Simulation summary

| Formula | Space group | System | Theory | Calculated energy band gap [eV] |
|---|---|---|---|---|
| InAl2Sb3 | P3m1 | - | B3PW91 | 1.8 |
| fluorite-type Sn<sub>2</sub>Pt | - | -2.4% biaxial strain in the (001) plane | LDA | 0.0 |